DFT results

Formula & Case & Method & Remark & Result \\
\hline
amorphous Ga-Zn oxide (Ga:Zn = 1:5) & O atom (bonded to 1 Ga and 2 Zn; 1.89 Å from the defect) at interstitial H (charge +1; as a hydroxyl; nearest metals Zn at 2.4 Å, Zn at 2.6 Å, Zn at 3.1 Å, Ga at 3.1 Å and Zn at 3.1 Å) & HSE06 on r2SCAN geometries & such values missed their lab check; a learned potential made the glass & ¹⁷O quadrupole coupling C_Q (eQV_zz/h) 3.37 MHz \\
amorphous InGaZnO₄ cooled from the melt at 3 K/ps & O atom (bonded to 1 In and 2 Ga at 1.86 to 2.15 Å), defect-free, quenched sample 6 & r2SCAN with semicore states & such values missed their lab check; a learned potential made the glass & ¹⁷O quadrupole coupling C_Q (eQV_zz/h) 4.01 MHz \\
a-In–Ga–Zn–O with cation ratio In:Ga:Zn = 10:1:1 & O atom (bonded to 3 In; 3.18 Å from the defect) at an O vacancy (charge +2; the missing O was bonded to 4 In; nearest metals In at 2.2 Å, In at 2.4 Å, In at 2.7 Å, In at 2.8 Å and In at 3.5 Å) & r2SCAN & such values missed their lab check; a learned potential made the glass & ¹⁷O quadrupole coupling C_Q (eQV_zz/h) 5.05 MHz; quadrupole asymmetry parameter η 0.66 \\
a-In-Ga-O (cation ratio In:Ga = 3:1) & O atom (bonded to 1 In and 3 Ga; to 1 In and 2 Ga without the defect; 2.56 Å from the defect) at an O vacancy holding one H (charge -1; as H on metal; the missing O was bonded to 3 In and 1 Ga; nearest metals Ga at 1.7 Å, In at 1.9 Å, In at 2.4 Å, In at 2.5 Å and In at 3.6 Å) & LAK on r2SCAN geometries & such values missed their lab check; a learned potential made the glass; it may ionize in a larger cell; metals trap two of the electrons, and in HSE06 such forms are almost never as stable as charge +1 & ¹⁷O quadrupole coupling C_Q (eQV_zz/h) -4.31 MHz \\
a-In-Ga-O (cation ratio In:Ga = 2:1) & O atom (bonded to 4 In; 2.78 Å from the defect) at interstitial H (charge -1; as H on metal; nearest metals Ga at 1.7 Å, In at 1.9 Å, In at 2.9 Å, In at 3.2 Å and Ga at 3.6 Å) & LAK on r2SCAN geometries & such values missed their lab check; a learned potential made the glass; usually not the lowest form at this charge & ¹⁷O quadrupole coupling C_Q (eQV_zz/h) 2.10 MHz \\
amorphous In-Ga-Zn oxide (In:Ga:Zn = 1:1:4) & O atom (bonded to 1 Ga and 2 Zn at 1.81 to 1.95 Å), defect-free, quenched sample 5 & r2SCAN with semicore states & such values missed their lab check; a learned potential made the glass & ¹⁷O quadrupole coupling C_Q (eQV_zz/h) -4.33 MHz \\
amorphous In-Ga oxide (In:Ga = 1:5) & O atom (bonded to 3 Ga at 1.82 to 1.89 Å), defect-free, quenched sample 6 & LAK on r2SCAN geometries & such values missed their lab check; a learned potential made the glass & ¹⁷O quadrupole coupling C_Q (eQV_zz/h) 4.83 MHz \\
a-Ga-Zn-O (cation ratio Ga:Zn = 5:1) & O atom (bonded to 3 Ga; 3.32 Å from the defect) at an O vacancy (charge 0; the missing O was bonded to 3 Ga; nearest metals Ga at 1.5 Å, Ga at 1.7 Å, Ga at 2.4 Å, Ga at 3.1 Å and Ga at 3.4 Å) & HSE06 on r2SCAN geometries & such values missed their lab check; a learned potential made the glass & ¹⁷O quadrupole coupling C_Q (eQV_zz/h) 6.94 MHz \\
amorphous In-Ga-Zn oxide (In:Ga:Zn = 1:4:1) & O atom (bonded to 2 In and 2 Ga; 3.12 Å from the defect) at an O vacancy holding one H (charge -1; as H on metal; the missing O was bonded to 1 In, 1 Ga and 2 Zn; nearest metals Zn at 1.9 Å, Zn at 2.0 Å, Ga at 2.2 Å, In at 2.2 Å and Ga at 3.4 Å) & HSE06 on r2SCAN geometries & such values missed their lab check; a learned potential made the glass; metals trap two of the electrons, and in HSE06 such forms are almost never as stable as charge +1; includes a lasting rearrangement of the glass & ¹⁷O quadrupole coupling C_Q (eQV_zz/h) 2.65 MHz \\
a-In–Ga–Zn–O with cation ratio In:Ga:Zn = 3:1:1 & O atom (bonded to 4 In at 2.15 to 2.26 Å), defect-free, quenched sample 7 & LAK on r2SCAN geometries & such values missed their lab check; a learned potential made the glass & ¹⁷O quadrupole coupling C_Q (eQV_zz/h) -1.75 MHz \\
amorphous Ga-Zn oxide (Ga:Zn = 1:1) & O atom (bonded to 1 Ga and 2 Zn at 1.80 to 1.97 Å), defect-free, quenched sample 8 & r2SCAN with semicore states & such values missed their lab check; a learned potential made the glass & ¹⁷O quadrupole coupling C_Q (eQV_zz/h) 4.85 MHz \\
a-In-Zn-O (cation ratio In:Zn = 5:1) & O atom (bonded to 4 In; 2.98 Å from the defect) at interstitial H (charge -1; as a hydroxyl; nearest metals Zn at 2.4 Å, In at 2.6 Å, In at 2.9 Å, In at 3.0 Å and In at 3.0 Å) & r2SCAN & such values missed their lab check; a learned potential made the glass; the structure isn't a minimum in HSE06; it may ionize in a larger cell; metals trap two of the electrons, and in HSE06 such forms are almost never as stable as charge +1; includes a lasting rearrangement of the glass & ¹⁷O quadrupole coupling C_Q (eQV_zz/h) -1.37 MHz; quadrupole asymmetry parameter η 0.46 \\
a-In–Ga–Zn–O with cation ratio In:Ga:Zn = 1:3:6 & O atom (bonded to 1 Ga and 2 Zn; 3.02 Å from the defect) at interstitial H (charge -1; as a hydroxyl; nearest metals Zn at 2.6 Å, Zn at 2.7 Å, Zn at 2.9 Å, Ga at 3.0 Å and In at 3.2 Å) & r2SCAN & such values missed their lab check; a learned potential made the glass; it may ionize in a larger cell; metals trap two of the electrons, and in HSE06 such forms are almost never as stable as charge +1 & ¹⁷O quadrupole coupling C_Q (eQV_zz/h) 4.98 MHz; quadrupole asymmetry parameter η 0.44 \\
a-In-Zn-O (cation ratio In:Zn = 1:1) & O atom (neighbours Zn at 1.94 Å (which has 3 O), Zn at 2.00 Å (4 O), In at 2.21 Å (6 O), In at 2.25 Å (6 O); 2.89 Å from the defect) at an O vacancy holding two H (charge 0; as two H on metals; the missing O was bonded to 3 In; nearest metals In at 1.9 Å, In at 2.3 Å, In at 2.4 Å, Zn at 3.2 Å and Zn at 3.3 Å) & LAK on r2SCAN geometries & such values missed their lab check; a learned potential made the glass; includes a lasting rearrangement of the glass & ¹⁷O quadrupole coupling C_Q (eQV_zz/h) 1.35 MHz; quadrupole asymmetry parameter η 0.70 \\
amorphous In-Ga-Zn oxide (In:Ga:Zn = 3:2:1) & O atom (bonded to 2 In and 2 Ga; 2.59 Å from the defect) at an O vacancy (charge 0; the missing O was bonded to 1 In and 2 Ga; nearest metals In at 1.7 Å, Ga at 1.8 Å, Ga at 2.6 Å, Ga at 3.1 Å and In at 3.8 Å) & r2SCAN & such values missed their lab check; a learned potential made the glass & ¹⁷O quadrupole coupling C_Q (eQV_zz/h) -3.26 MHz; quadrupole asymmetry parameter η 0.55 \\
a-In-Ga-O (cation ratio In:Ga = 1:1) & O atom (bonded to 2 In and 1 Ga at 1.82 to 2.13 Å), defect-free, quenched sample 5 & LAK on r2SCAN geometries & such values missed their lab check; a learned potential made the glass & ¹⁷O quadrupole coupling C_Q (eQV_zz/h) 4.63 MHz \\